Within r2SCAN, a Bi-for-Sn substitution in magnesium tin antimonide (MgSnSb2) (R3m, #160) (on 1 of 7 sublattice sites) is found to have a lattice constant a of 4.665 Å, a lattice constant c of 22.38 Å, a mean distance from the doped site to its 4 nearest neighbours of 3.043 Å and a change in volume per atom of 0.977 %.
Within PBEsol, ThCr2Si2-type BaPd2As2 (I4/mmm) is found to have a density of states within about 0.4 eV of the Fermi level of 0.475 states/eV per atom.